With LAK on r²SCAN geometries, we obtain for a Zn atom (bonded to 4 O; 3.70 Å from the defect) at an O vacancy holding one H (charge -1; as H on metal; the missing O was bonded to 1 In and 3 Zn; nearest metals Zn at 1.5 Å, Zn at 1.8 Å, In at 2.0 Å, Zn at 2.5 Å and Zn at 3.1 Å) in indium zinc oxide (amorphous, 1 In per 3 Zn) (remark: such values missed their lab check; a learned potential made the glass; it may ionize in a larger cell; metals trap two of the electrons, and in HSE06 such forms are almost never as stable as charge +1) a ⁶⁷Zn C_Q of 22.4 MHz.
With DFT (r2SCAN), we obtain for a Zn atom (bonded to 3 O at 1.84 to 1.91 Å) in gallium zinc oxide (amorphous, 1 Ga per 5 Zn) (quenched sample no. 2, free of defects) (remark: such values missed their lab check; a learned potential made the glass) a ⁶⁷Zn C_Q of 58.9 MHz and an electric field gradient asymmetry parameter of 0.25.
With LAK on r²SCAN geometries, we obtain for a Zn atom (bonded to 4 O; 2.43 Å from the defect) at interstitial H (charge +1; as a hydroxyl; nearest metals Zn at 2.4 Å, Ga at 2.5 Å, Ga at 2.5 Å, In at 2.6 Å and In at 3.0 Å) in low-density amorphous InGaZnO$_4$ (5.53 g/cm³) (remark: such values missed their lab check; a learned potential made the glass) a ⁶⁷Zn C_Q of -26.3 MHz.
With DFT (r2SCAN), we obtain for a Zn atom (neighbours O at 2.03, 2.06, 2.14 and 2.16 Å; H at 1.64 Å; nearest metal Zn at 2.62 Å; 1.64 Å from the defect) at interstitial H (charge -1; as H on metal; nearest metals Zn at 1.6 Å, Zn at 1.7 Å, Zn at 2.7 Å, Zn at 2.7 Å and Zn at 2.8 Å) in amorphous In-Zn oxide (In:Zn = 1:5) (remark: such values missed their lab check; a learned potential made the glass; usually not the lowest form at this charge) a ⁶⁷Zn C_Q of 29.4 MHz and an electric field gradient asymmetry parameter of 0.43.